Calculated properties

Au3 Ca2 Y2 [R3̄m, rhombohedral] was studied in PET-MAD-S 1.6 (machine-learned potential), where its bulk modulus equals 53 GPa.
Cu2 Mn1 S4 Si1 [I4̄2m, tetragonal] was studied in PET-OMat-S (machine-learned potential), where its bulk modulus equals 80 GPa.
Within PET-OMAD-S (machine-learned potential), Ag1 Al1 Zr1 [Cmcm, orthorhombic] is found to have a bulk modulus of 108 GPa.
Pt2 Ru1 Sc3 [P4/mmm, tetragonal] was studied in PET-OMAD-S (machine-learned potential), where its bulk modulus equals 141 GPa.